Computed values

1. amorphous SiO2 with 4.1 OH per nm², carrying the product of Ru(chd)(CO)3 → Ru(chd)(CO)2* + CO, reaction Ru(chd)(CO)2* + H2 → Ru(chd)(CO)(H2)* + CO (with the co-reactant's H-H bond parted), at a gas pressure of 10 Pa, in a 1.45 nm² simulation cell: transition-state theory on rev-vdW-DF2//r²SCAN+rVV10 (remark: not checked against measurements; a higher saddle may lie on the way; one patch of a glass that a learned potential made; the precursor's own reaction is doubtful; the slab has a lower form) lg(k/s⁻¹) for the reaction starting from the adsorbed state, 250 °C -3.1
2. amorphous Si3N4 with 4.3 NH2 and 4.3 NH per nm², reaction [C4H8O]* + Mo(PhEt)2 → [C4H8O]Mo(PhEt)* + PhEt (Mo(PhEt)2 = bis(ethylbenzene)molybdenum) at a full inhibitor layer of butanal (bound by butanal → C4H8O*; 0.9 per nm²), 1.16 nm² cell, gas at 10 Pa: transition-state theory on optB88-vdW//r²SCAN+rVV10 (remark: not checked against measurements; crowded by its periodic images; from a constrained structure, not a true saddle; its edge-sharing tetrahedra may be unusually reactive; one patch of a glass that a learned potential made; the slab has a lower form; with estimated vibrations) lg(k/s⁻¹) for the reaction starting from the adsorbed state, 250 °C -8.7
3. clean W(110), reaction Hf(NMe2)4 → Hf(NMe2)3* + NMe2* (Hf(NMe2)4 = tetrakis(dimethylamido)hafnium) at a full inhibitor layer of butylphosphonic acid (bound by BuPO3H2 → PC4H10O3* + ½ H2; 5.4 per nm²), at a gas pressure of 10 Pa, in a 1.48 nm² simulation cell: transition-state theory on rev-vdW-DF2//r²SCAN+rVV10 (remark: not checked against measurements; a structure isn't fully relaxed; a surface atom is drawn up, over an unknown barrier; from a constrained structure, not a true saddle; its electronic state is in doubt; the inhibitors move aside, over an unknown barrier; with estimated vibrations) lg(k/s⁻¹) for the reaction starting from the adsorbed state, 250 °C -105.2
4. a-HfO2 slab with 6.7 surface OH per nm², reaction HfCl4 → HfCl3* + Cl* at a full inhibitor layer of butylphosphonic acid (bound by BuPO3H2 + OH* → PC4H10O3* + H2O; 3.3 per nm²), less one molecule per cell,, at a gas pressure of 10 Pa, in a 1.19 nm² simulation cell: transition-state theory on optB88-vdW//r²SCAN+rVV10 (remark: not checked against measurements; an unconfirmed saddle; one patch of a glass that a learned potential made; with estimated vibrations) lg(k/s⁻¹) for the reaction starting from the adsorbed state, 250 °C 9.7
5. clean Ru(0001), reaction Ru(dmbd)(CO)3 → C9H9O3Ru* + H* (by C-H scission; Ru(dmbd)(CO)3 = tricarbonyl(2,3-dimethylbutadiene)ruthenium) at a full inhibitor layer of butylphosphonic acid (bound by BuPO3H2 → PC4H10O3* + ½ H2; 5.7 per nm²), less one molecule per cell,, at a gas pressure of 10 Pa, in a 1.57 nm² simulation cell: transition-state theory on rev-vdW-DF2//r²SCAN+rVV10 (remark: not checked against measurements; from a constrained structure, not a true saddle; the reference layer relaxed to a lower form; with estimated vibrations) lg(k/s⁻¹) for the reaction starting from the adsorbed state, 250 °C -26.3
6. amorphous Al2O3 with 7.2 OH per nm², reaction O-[C6H15Si]* + MoO2Cl2 → O-MoOCl2(O[C6H15Si])* at a full inhibitor layer of butyl(dimethylamino)dimethylsilane (bound by SiMe2(nBu)(NMe2) + H* → SiC6H15* + C2H7N; 2.7 per nm²), less one molecule per cell,, 1.11 nm² cell, gas at 10 Pa: transition-state theory on HSE06-D3(BJ)//r²SCAN+rVV10 (remark: not checked against measurements; an unconfirmed saddle; one patch of a glass that a learned potential made; the reference layer relaxed to a lower form; the slab has a lower form; with estimated vibrations) lg(k/s⁻¹) for the reaction starting from the adsorbed state, 400 °C 3.0